Q: What does PBEsol ΔSCF on r2SCAN+rVV10 geometries give for an N atom (in C6H18HfN3; bonded to 2 C and Hf; accepting an H bond from N; one of 3 alike) of the adsorbed product of the step N-H* + HfCp(NMe2)3 → N-Hf(NMe2)3* + CpH on NH2/NH-terminated β-Si3N4(0001) with 6.0 NH2 nm⁻² and 6.0 NH nm⁻² (0.67 nm⁻² coverage) (remark: not checked against measurements; the product may have lower forms)?
A: The core-level N 1s binding-energy shift (relative to N bonded to 2 C and Hf in gaseous HfCp(NMe2)3) is -1.67 eV.

Q: What does r2SCAN ΔSCF on r2SCAN+rVV10 geometries give for an N atom (in C6H20HfN3O3Sn; bonded to 2 C and Hf; one of 2 alike) of the adsorbed product of the step Sn-O-H* + Hf(NMe2)4 → Sn-O-Hf(NMe2)3* + HNMe2 (earlier: SnCl4 binds at O-H and loses Cl as HCl, then H2O replaces the grafted group's Cl with OH, releasing HCl (three times)) on (101)-oriented α-cristobalite SiO2 with a single-silanol surface concentration of 4.9 × 10¹⁴ cm⁻² (0.61 nm⁻² coverage) (remark: not checked against measurements; the product may have lower forms)?
A: The core-level N 1s binding-energy shift (relative to N bonded to 2 C and Hf in gaseous Hf(NMe2)4) is 0.32 eV, the initial-state part of the N 1s shift (relative to N bonded to 2 C and Hf in gaseous Hf(NMe2)4) is 0.79 eV and the final-state (screening) part of the N 1s shift (relative to N bonded to 2 C and Hf in gaseous Hf(NMe2)4) is -0.47 eV.